[PET-MAD-S 1.6 (machine-learned potential)] SrSbBr in Fdd2: formation energy from the elements = -1.1 eV per atom
[DFT (r2SCAN)] cubic potassium bismuthide in Fm-3m, #225: compression modulus = 14 GPa
[DFT-PBEsol] orthorhombic AuNi3 in Pmmm, #47: N(E) within ~0.2 eV of EF = 1.508 states/eV per atom, avg. Fermi velocity vF = 2.053 10⁵ m/s, electron spin polarization in an energy window around EF = -77.30 %, maximum atom-resolved spin moment = 0.655 μ_B
[r2SCAN+rVV10] Sn2CSi in P21/m: N(E) within ~0.2 eV of EF = 0.067 states/eV per atom
[DFT-PBE] PtNi3 in C2/m, -1% uniaxial strain along [010]: computed band gap Eg = 0.0 eV
[MACE-MPA-0 (machine-learned potential)] delta-H3AlO3: formation energy from the elements = -1.9 eV per atom [observed: H3AlO3 (phase not stated): formation enthalpy -1282 kJ/mol]
[DFT-PBEsol] tetragonal RuCuAl2 in P4/mmm, #123: elastic stiffness constant C13 = 137.5 GPa, elastic stiffness constant C33 = 278.3 GPa, elastic stiffness constant C44 = 126.3 GPa, Hill-averaged Poisson ratio = 0.315, longitudinal sound speed in the polycrystalline material = 6.313 km s⁻¹, transverse elastic wave velocity in the polycrystal = 3.284 km s⁻¹
[DFT-PBEsol] cubic ScTaC2 in Fd-3m, #227: N(E) within ~0.4 eV of EF = 0.159 states/eV per atom, shear modulus (VRH average) = 184.8 GPa, VRH-averaged elastic modulus E = 444.2 GPa, energy relative to the ordered R-3m structure = 0.111 meV per atom